DFT results

According to r²SCAN, rhodium on a lattice site (RhAu) in face-centered cubic Au (substitution level 1/27) (remark: doubtful) has a substitution energy of 0.28 eV.
According to HSE06, a substitutional aluminum impurity at the silicon site (AlSi) (next to 5 Ni and 4 Pt) in PtNi3Si2 (platinum nickel silicide) [P4mm, No. 99] (substitution level 1/8) has a substitution energy of -0.21 eV.
At the TM level, palladium on a lattice site (PdGe) (site 2 of 2) in 4H-Ge (substitution level 1/32) (remark: doubtful: it includes the strain energy of another functional's geometry) shows a substitution energy of 0.80 eV.
At the r²SCAN+SOC level, a substitutional potassium impurity at the strontium site (KSr) in BaSrMgTaO6 [F-43m, No. 216] (substitution level 1/4) (remark: doubtful: it includes the strain energy of another functional's geometry) shows a substitution energy of 4.68 eV.
According to r²SCAN+SOC, Y substituting for Pt in PtCu3 [Pm-3m] (1 in 8) has a substitution energy of 0.88 eV.
At the PBEsol level, a substitutional germanium impurity at the oxygen site (GeO) (site 3 of 8) in Cu2Nb8O21 (copper niobium oxide) [C2/m, No. 12] (substitution level 1/21) shows a substitution energy of 7.69 eV.
At the HSE06 level, a substitutional platinum impurity at the zinc site (PtZn) (6-fold site) in Zn2TiO4 (zinc titanium oxide) [P4_322, No. 95] (substitution level 1/8) shows a substitution energy of 3.86 eV.
At the PBEsol level, Sn substituting for Zr in K2ZrTaO6 [Fm-3m] (1 in 4) shows a substitution energy of 5.50 eV.
At the r²SCAN+rVV10 level, a substitutional zirconium impurity at the iron site (ZrFe) (next to 4 Fe and 4 Si) in D03 Fe3Si (substitution level 1/24) shows a substitution energy of 0.90 eV.
According to PET-OMAD-S (machine-learned potential), a substitutional boron impurity at the carbon site (BC) (site 2 of 2) in Hf4Ti2Al3C3 (hafnium titanium aluminum carbide) [C2/c, No. 15] (substitution level 1/6) has a substitution energy of 1.36 eV.
At the optB86b-vdW level, Zn substituting for Al in YPt2Al3 [P-3m1] (1 in 27) (remark: doubtful: it includes the strain energy of another functional's geometry) shows a substitution energy of 0.51 eV.
At the r²SCAN+SOC level, a substitutional carbon impurity at the sulfur site (CS) in PtS (platinum sulfide) [P4_2/m, No. 84] (substitution level 1/16) (remark: doubtful: it includes the strain energy of another functional's geometry) shows a substitution energy of 4.10 eV.
At the r²SCAN+rVV10 level, a substitutional zirconium impurity at the titanium site (ZrTi) (next to 6 Al and 6 Ti) in Ti-Al compound TiAl [Pmma, No. 51] (substitution level 1/16) shows a substitution energy of 0.30 eV.
At the r²SCAN level, a substitutional vanadium impurity at the tantalum site in TaSi2 (tantalum silicide) [P3_112, No. 151] (substitution level 1/9) shows a substitution energy of 0.18 eV.
At the r²SCAN+rVV10 level, Li substituting for Mg in Ca2MgRuO6 [C2/m] (1 in 4) (remark: doubtful: it includes the strain energy of another functional's geometry) shows a substitution energy of 3.12 eV.
At the HSE06 level, a substitutional hafnium impurity at the yttrium site (HfY) (6-fold site) in Y3InN2 (yttrium indium nitride) [P6_3/mmc, No. 194] (substitution level 1/18) shows a substitution energy of 0.34 eV.
According to PBEsol, a substitutional iron impurity at the nickel site (FeNi) in La-Ni-Ga compound LaNi2Ga [R-3m, No. 166] (substitution level 1/16) has a substitution energy of 0.91 eV.
At the HSE06 level, Nb substituting for U in U3As4 [I-43d] (1 in 12) (remark: doubtful: it includes the strain energy of another functional's geometry) shows a substitution energy of 0.90 eV.
According to PET-OMat-S (machine-learned potential), a substitutional germanium impurity at the aluminum site (GeAl) (site 3 of 4) in Al4NP3 [Cm, No. 8] (substitution level 1/16) has a substitution energy of 1.70 eV.
At the r²SCAN level, S substituting for O (site 1 of 2) in Sc2CoSnO6 [R3] (1 in 24) shows a substitution energy of 3.82 eV.
According to OFR2, a substitutional osmium impurity at the iron site (OsFe) in SrRuFeO6 (strontium ruthenium iron oxide) [P312, No. 149] (substitution level 1/6) (remark: doubtful: it includes the strain energy of another functional's geometry) has a substitution energy of 0.32 eV.
At the r²SCAN level, a substitutional yttrium impurity at the barium site (YBa) in Ba2LaRuO6 (barium lanthanum ruthenium oxide) [R-3, No. 148] (substitution level 1/6) (remark: not the ground state) shows a substitution energy of -1.00 eV.
At the PET-OMAD-S (machine-learned potential) level, Nb substituting for Sc in Mg6LaSc [P4/mmm] (1 in 4) shows a substitution energy of 1.73 eV.
At the PBEsol level, Mo substituting for Ta in L12 TaRh3 [Pm-3m] (1 in 8) shows a substitution energy of 1.55 eV.